Calculated properties

Calculations on MgCr$_{2}$Pt$_{8}$Cu (space group No. 123) with HSE06 yield a theoretical E$_{g}$ of 0.00 eV.

Calculations on Sc$_{2}$Te$_{3}$ (scandium(III) telluride) (space group No. 70) (start: r²SCAN) with GW (G0W0@r²SCAN) yield a theoretical E$_{g}$ of 1.15 eV.